First-principles data

r2SCAN gives Co2NiSi4Ti2 (P-3m1, No. 164) a formation energy of -0.52 eV atom⁻¹. PBEsol gives aluminum on the germanium site (Al_Ge) (site 1 of 11) in Ge11Sn (Pm, No. 6) (substituted fraction x = 1/44) a substitution energy of 0.18 eV. HSE06 gives the Rb4SSe(11-20) surface (R-3m, No. 166) (film thickness 11.0 Å) an electron affinity (EA) of 1.41 eV. LDA+SOC gives Sc3CoIn2 (P4/mmm) a net spin moment of 0.04 μ_B/atom. r2SCAN gives the Pt2W(010) surface (Immm, No. 71) (film thickness 7.9 Å) a WF of 5.16 eV. HSE06 gives a neutral silicon-site vacancy (V_Si) in AlN3SiSr (P2_1, No. 4) (48 atoms/cell) a calculated maximum gap around the Fermi energy of 2.140 eV, a calculated electronic gap between occupied and empty levels of 0.675 eV, a total spin moment per cell of 4 μB and a maximum site-projected spin moment of 0.554 μB. r2SCAN gives Ga substituting for Al (4-fold site) in PdAl4Si (R-3m) (1 in 16) (remark: doubtful) a substitution energy of 0.13 eV. SCAN+rVV10 gives a neutral magnesium-site vacancy (V_Mg) in MgO2Zn (I-42d, No. 122) ((001)-oriented, in-plane biaxial strain of +0.75%, supercell size 32 atoms) a total spin moment per cell of 2 μB and a maximum site-projected spin moment of 0.391 μB. r2SCAN+SOC gives neutral nitrogen in an interstitial position (N_i) in InMgZr2 (I4/mmm, No. 139) (vs. pure elements, 32 atoms/cell) a defect formation enthalpy ΔHf of -2.63 eV. r2SCAN predicts that a neutral silicon-site vacancy (V_Si) (site 2 of 2) in C5Si2TiW2 (R3m, No. 160) (vs. pure elements, 40 atoms/cell) has a defect formation enthalpy ΔHf of 3.64 eV. r2SCAN predicts that gallium on the phosphorus site (Ga_P) in wurtzite-derived Mg2N3P (substituted fraction x = 1/6) has a total spin moment per cell of 2 μB and a maximum site-projected spin moment of 0.358 μB. r2SCAN+SOC predicts that the AlGe2LaTi(100) surface (I-4m2, No. 119) (film thickness 10.2 Å) (remark: doubtful: it includes the strain energy of another functional's geometry) has a surface energy per unit area of 1.42 J/m^2.